Simulation summary

HISS gives Re(Al) in w-AlN (μ_tot(q = -1) = 1 μB, μ_tot(q = -2) = 0 μB, q = -1 in a metastable atomic configuration) (remark: a lower electronic state was found; such values missed their lab check) a vertical optical emission energy, conduction band to defect, charge -1 before capture of 0.41 eV, a vertical absorption energy for exciting an electron from the defect at charge -2 to the conduction band of 2.33 eV, a vertical emission energy for recombination of a valence band hole with the defect in charge state -2 of 4.28 eV and a vertical photoionisation energy for hole release from charge state -1 of 6.20 eV.

r2SCAN gives Ti(Hf)–Li(i) in monoclinic HfO2 (P21/c) (charge state +1) a Q_O (Bader, single atom at r = 1.6 Å from the defect centre) of -1.28 e, a net Bader charge of one oxygen atom located 1.7 Å from the center of the defect, for the lower-valued of 2 kinds of site there of -1.37 e, a Bader charge on a single O atom at 1.7 Å from the defect centre, the higher of 2 distinct values there of -1.28 e, a Q_O (Bader, single atom at r = 2.4 Å from the defect centre) of -1.32 e, an average Bader charge of 2 O atoms 2.8 Å from the defect center (lower-valued of 2 types at that distance) of -1.34 e and a Bader charge on a single O atom at 2.8 Å from the defect centre, the higher of 2 distinct values there of -1.22 e.